Calculated properties

AgKTe [P6₃/mmc] / r2SCAN+rVV10 / electron band mass 0.12 m₀
AgAuLa₂Zn₄ [Amm2] / r2SCAN meta-GGA / absorptive part of the interband relative permittivity at 0.5 eV 84 / absorptive part of the interband relative permittivity at 0.75 eV 57 / absorptive part of the interband relative permittivity at 1 eV 40 / absorptive part of the interband relative permittivity at 1.25 eV 26 / absorptive part of the interband relative permittivity at 1.5 eV 20 / absorptive part of the interband relative permittivity at 2 eV 23
AuCuGaMg [F-43m] / r2SCAN meta-GGA / elastic modulus c11 111 GPa / elastic modulus c12 103 GPa / elastic modulus c44 48.9 GPa
Ge₂SbTe₄ [C2/m] / r2SCAN+rVV10 / total DOS at the Fermi energy calculated with SOC 0.37 per eV per atom
AlSc₃Zn₂ [P4/mmm] / r2SCAN meta-GGA / formation energy from the elements -0.43 eV per atom
AlSr [P6₃/mmc] / r2SCAN+rVV10 / CIELAB lightness 77 / a* coordinate in CIELAB color space 5 / CIELAB b* (+ yellow, − blue) 8 / C* value in CIELAB color space 9
AlCLuO [P6₃mc] / r2SCAN shifted to the HSE06 gap / theoretical absorption onset energy minus bandgap 1.10 eV / photon energy hν at the 10 per micron onset of direct absorption 3.73 eV / direct optical absorption coefficient α at λ = 589 nm 0.00 per μm / ideal solar conversion efficiency of a 0.5 micron thick PV cell without phonon-assisted absorption 1.0 %
Ir₃La₂RuSb₄ [P-4m2] / r2SCAN meta-GGA / ρλ along the worst axis 38.7 ×10⁻¹⁶ Ω m²
Ag2HgSF2 [Cmcm] / r2SCAN meta-GGA / electron band mass 0.44 m₀
C28H28P6 [P-1] / r2SCAN+rVV10 / m_e* (9° from [001]) 1.2 m₀ / effective mass of electrons at an angle of 3° to the crystallographic b axis 2.3 m₀ / electron eff. mass (4° off the (100) normal) 8.9 m₀
Ba₂Cu₂F₁₁Fe [P3₂] / r2SCAN+U / V_zz at the Fe nucleus 2.15 ×10²¹ V/m² / Fe-site field-gradient asymmetry parameter 0.56
Ba2La3Cr3Ti2O15 [Cmmm] / r2SCAN+U / theoretical lowest direct bandgap 1.81 eV
Ba4Sc3UO12 [Im-3m] / r2SCAN meta-GGA / Ba 5d contribution to N(E_F) in states per eV per Ba atom 0.084 / Sc 3d contribution to N(E_F) in states per eV per Sc atom 0.080 / U 6d contribution to N(E_F) in states per eV per U atom 0.013 / U 5f contribution to N(E_F) in states per eV per U atom 0.14 / O 2p contribution to N(E_F) in states per eV per O atom 1.03
B₃La₂Na₃O₉ [Amm2] / r2SCAN shifted to the HSE06 gap / long-wavelength refractive index 1.71 / optical permittivity ε_opt 2.94 / index of refraction n for 589 nm light 1.73 / long-wavelength Δn 0.016 / Δn at 589 nm 0.016 / Abbe number V_d 52
CuPd₂Pt [Cmcm] / r2SCAN meta-GGA / average Pd Bader charge -0.04 e / average Pt Bader charge -0.23 e / average Cu Bader charge 0.31 e
ZnPbP14 [Pnma] / r2SCAN meta-GGA / average volume of zinc atoms by Bader partitioning 15.4 Å³ / average volume of lead atoms by Bader partitioning 27.7 Å³ / average volume of phosphorus atoms by Bader partitioning 21.4 Å³